Calculated properties

crystal  space group  case  method  result
Cu2InAlSe3S  P1  -  r2SCAN+rVV10  shear modulus of elasticity 27 GPa; elastic modulus 73 GPa
rock-salt yttrium monobismuthide  Fm-3m  (1 0 0) slab  r2SCAN+rVV10  surface formation energy 0.69 J/m2
cubic Sr3AgO4 (strontium silver oxide)  Pm-3m  -  r2SCAN  formation enthalpy -2.25 eV atom⁻¹
Ag2HgGeTeS3  Cm  -  r2SCAN+rVV10  formation enthalpy -0.22 eV atom⁻¹
CdInCrS4  Imma  -  r2SCAN  formation enthalpy -0.89 eV atom⁻¹
ScCo  Pm-3m  (110) surface, no spin  r2SCAN  work function φ 3.92 eV
triclinic Al2CaN6Si2Sr  P1  -  HSE06  formation enthalpy -1.35 eV atom⁻¹
monoclinic La2Zn2O5 (lanthanum zinc oxide)  Cc  -  r2SCAN  shear modulus of elasticity 47 GPa; elastic modulus 125 GPa